Computed values

compound & system & theory & remark & thermochemical onset at 0 K [eV] \\
\hline
appearance of Cl⁺ from gaseous SiClBr$_2$ under electron impact (co-products: SiBr$_2$ + 2 e⁻) & - & r²SCAN-D4//ωB97X-D3(BJ) & not checked against measurements & 16.16 \\
process e⁻ + RuF(OH) → RuF + OH⁻ (dissociative attachment, gas phase) & - & B2GP-PLYP-D3(BJ)//ωB97X-D3(BJ) & not checked against measurements & 2.38 \\
S⁻ formation from gaseous VS$_2$ by electron-induced ion-pair dissociation, leaving VS⁺ & - & PBE0-D3(BJ)//ωB97X-D3(BJ) & not checked against measurements & 9.45 \\
the gas-phase dissociative electron attachment e⁻ + SiH(NMe2)2 → SiH(NMe2) + NMe2⁻ & - & r²SCAN-D4//ωB97X-D3(BJ) & not checked against measurements & 1.84 \\
reaction FCN(g) + e⁻ → N⁺(g) + CF⁻(g) + e⁻ & parent molecule: cyanogen fluoride & B2GP-PLYP-D3(BJ)//ωB97X-D3(BJ) & not checked against measurements & 21.27 \\
gas-phase dissociative electron attachment e⁻ + Pt(CO)2(NCMe) → Pt(CO)(NCMe)⁻ + CO & NCMe: acetonitrile & ωB97M-V//ωB97X-D3(BJ) & not checked against measurements & 0.24 \\
the gas-phase dissociative ionization e⁻ + CoCl2Br → CoCl2 + Br⁺ + 2 e⁻ & - & CCSD(T)//ωB97X-D3(BJ) & not checked against measurements; some of this molecule's thresholds have a large triples correction & 12.95 \\
the gas-phase ion-pair formation e⁻ + MoCl4(NMe2) → MoCl4⁻ + NMe2⁺ + e⁻ & - & r²SCAN-D4//ωB97X-D3(BJ) & not checked against measurements; a ground state's spin is unsure; the ion is taken intact, though it has a lower isomer & 7.89 \\
electron-attachment-induced ligand dissociation of gaseous InBr$_3$(thf) into InBr$_3$⁻ and THF & thf: tetrahydrofuran & ωB97M-V//ωB97X-D3(BJ) & not checked against measurements & -1.31 \\
dissociative electron capture by gaseous CBrI$_3$ to give CBrI$_2$⁻ and atomic iodine & - & PBE0-D3(BJ)//ωB97X-D3(BJ) & not checked against measurements & -0.75 \\
the gas-phase dissociative ionization e⁻ + WF6(NHMe2) → WF5(NHMe2)⁺ + F + 2 e⁻ & - & PBE0-D3(BJ)//ωB97X-D3(BJ) & not checked against measurements & 11.64 \\
the gas-phase dissociative ionization e⁻ + C2HF → C2H + F⁺ + 2 e⁻ & parent molecule: fluoroacetylene & ωB97M-V//ωB97X-D3(BJ) & - & 23.18 \\
Cl⁻ production by DEA to gas-phase NClBr$_2$ with NBr$_2$ as the neutral fragment & - & PBE0-D3(BJ)//ωB97X-D3(BJ) & not checked against measurements & -2.01 \\
the gas-phase ion-pair formation e⁻ + SnCl2I → SnCl2⁺ + I⁻ + e⁻ & - & PBE0-D3(BJ)//ωB97X-D3(BJ) & not checked against measurements & 7.78 \\
gas-phase dissociative electron attachment e⁻ + AlH3(NMe3) → AlH2(NMe3) + H⁻ & - & CCSD(T)//ωB97X-D3(BJ) & not checked against measurements & 3.04 \\
Br⁻ production by DEA to gas-phase BeBr$_2$ with BeBr as the neutral fragment & - & CCSD(T)//ωB97X-D3(BJ) & not checked against measurements & 1.57 \\